DFT results

Calculations on a Cl atom (bonded to 3 Mo of the surface; one of 2 alike) of reacted SiH2Cl2 (split into SiH2 (on Mo) and 2 × Cl (on Mo)) on bare Mo(110) (coverage 0.89 per nm²) with PBEsol ΔSCF on r2SCAN+rVV10 geometries (remark: its lab check passed, but had no case like this; other products may be lower) yield a Cl 2p3/2 core-level binding energy relative to EF (calibrated against one experimental peak) of 199.42 eV.

Calculations on an isolated pair of neutral In and Pb atoms (lowest electronic state found, spin-unrestricted) with scalar-relativistic r2SCAN yield a ⟨S²⟩(R = 0.9 Å) of 0.75, a ⟨S²⟩(R = 1 Å) of 0.75, a ⟨S²⟩(R = 1.1 Å) of 0.76, a ⟨S²⟩(R = 1.2 Å) of 0.76, a ⟨S²⟩(R = 1.3 Å) of 0.76 and a ⟨S²⟩(R = 1.4 Å) of 0.76.

Calculations on Bi on the Al site in α-Al2O3 (with 1 × 10²⁰ cm⁻³ of charge-neutral defects) with PBEsol (partly with r2SCAN force constants) + T-matrix and Boltzmann transport (remark: the same calculation in r2SCAN missed its lab check) yield an average inverse relaxation time for phonon-defect scattering at 2 THz (force-constant change ΔK only) of 0.77 ns⁻¹, an average inverse relaxation time for phonon-defect scattering at 3 THz (force-constant change ΔK only) of 4.2 ns⁻¹, an average inverse relaxation time for phonon-defect scattering at 4 THz (force-constant change ΔK only) of 16 ns⁻¹, an average inverse relaxation time for phonon-defect scattering at 6 THz (force-constant change ΔK only) of 170 ns⁻¹, an average inverse relaxation time for phonon-defect scattering at 8 THz (force-constant change ΔK only) of 160 ns⁻¹ and an average inverse relaxation time for phonon-defect scattering at 12 THz (force-constant change ΔK only) of 190 ns⁻¹.

With DFT (PBEsol), we obtain for Si at the Ru(0001)/O-terminated α-quartz SiO2(0001) coincidence interface (area per solute 0.82 nm², supercell with 13:4 surface cells, rotation angle 13.9°, in-plane strains in SiO2 of -0.9% and -0.9%) (remark: not checked against measurements; an idealized interface, with no sites tried inside the SiO2; a lower, rearranged form isn't counted) a segregation energy at the most stable site, relative to a substitutional site in bulk Ru (negative = favorable segregation) of -1.66 eV.